Computed values

Within DFT (PBEsol), the band of the Si-O stretch of OH bonded to Si (mixed with the bend of OH bonded to Si; motion of the slab's own bonds; 6 modes per cell) at the reacting site before the step O-H* + Mo(NMe2)4 → O-Mo(NMe2)3* + HNMe2 on α-cristobalite SiO₂(101) with a single-silanol density of 4.9 nm⁻² (simulation cell of 1.6 nm²) (remark: not checked against measurements; rough, from few k-points) is found to have an I_IR per cell (in-plane, x + y) of 790 km/mol.